Sm$_2$Au$_2$CdH$_2$ (space group P4/mbm); r²SCAN (remark: 4f moments left out); magnetic moment: 0.00 μB/atom
SiAsH (space group I$\bar{4}$); r2SCAN+rVV10; magnetic moment: 0.00 μB/atom
MoSiN$_2$ (space group I$\bar{4}$2d); r2SCANh; magnetic moment: 0.00 μB/atom
Sc2HgSe4 (space group No. 2); r2SCAN+rVV10; magnetic moment: 0.00 μB/atom
RbPrSe2 (space group R-3m); r2SCAN+rVV10 (remark: 4f moments left out); magnetic moment: 0.00 μB/atom
FeCoPd2 (space group I4/mmm); r²SCAN; magnetic moment: 1.48 μB/atom
Ba$_2$La$_2$Ag$_3$O$_8$ (space group I4/mmm); r²SCAN; magnetic moment: 0.00 μB/atom
MgAl$_2$Se$_4$ (space group I$\bar{4}$); r2SCAN+rVV10; magnetic moment: 0.00 μB/atom